Calculated properties

compound  symmetry  system  method  remark  result  experiment
tetragonal Bi₂Se  I4₁/amd  Te_Se, substituted fraction x = 1/8  DFT-PBEsol  -  energy of substitution 0.25 eV  -
trigonal InAlN₂ (112̄0) surface  P3m1  6.6-Å-thick slab  HSE06@PBE  -  calculated E_gap 2.17 eV  Al0.5In0.5N (alloy, wurtzite, P63mc): optical gap = 2.56 eV (film, sputtered on sapphire, degenerate n-type 10^20-10^21 cm-3, Burstein-Moss shifted)
CoNiAs2  P-3m1  (11-20) surface, 3.6 Å film  DFT-PBE  -  mean distance to the closest neighbouring atom 2.324 angstrom; extent of the slab's atomic coordinates along the surface normal 2.390 angstrom; smallest interatomic separation 2.312 angstrom  -
1T-SnSe2  P-3m1  In substituting for Sn, 1 in 9  r2SCAN+D3(BJ)  doubtful: it includes the strain energy of another functional's geometry  energy of substitution 0.40 eV  -
rhombohedral TiZrCN  R3m  -  DFT-r2SCAN  -  density of electronic states g(E) within roughly 0.4 eV on either side of the Fermi level 0.289 states/eV per atom  -
Y9Sc2InN12  C2/m  -  DFT-PBE  -  volume 14.1 Å³ per atom  -
α-SnO  P4/nmm  In_Sn, 12.5% In substitution  r2SCAN+D3(BJ)  -  density of electronic states g(E) within roughly 0.4 eV on either side of the Fermi level 0.104 states/eV per atom  -
trigonal MgCd₃Se₂Te₂  P3m1  -  DFT-PBE  -  C13 26.41 GPa; C33 65.38 GPa; C44 11.80 GPa; ν_VRH 0.343; polycrystalline longitudinal sound velocity 3.386 km s⁻¹; S-wave velocity of the polycrystalline material 1.655 km s⁻¹  -
orthorhombic W₃Ti₅Si₆Ge₂  Pmm2  -  optB86b-vdW  -  density of electronic states g(E) within roughly 0.4 eV on either side of the Fermi level 0.521 states/eV per atom  -
γ-MoC (112̄0) surface  -  5.8-Å-thick slab  DFT-PBEsol  -  density of electronic states g(E) within roughly 0.2 eV on either side of the Fermi level 0.551 states/eV per atom  -
rhombohedral Na₂ClBr (112̄0) surface  R3̄m  10.4-Å-thick slab  MS2  -  E_vac − E_CBM 1.85 eV  -
Al3InSe4  P1  -  r2SCAN+D3(BJ)  -  frequency of the highest optical mode at Γ in the computed cell 431.9 cm^-1  -